DFT results

We ran GGA-PBEsol on the (001) surface of WMo (Imma) (13.3 Å film) and found that its E_surf is 3.34 J/m². We ran GGA-PBE on Zn₃Cd₂MgO₆ (No. 156) and found that its a-axis length is 3.383 Å and its c is 16.72 Å.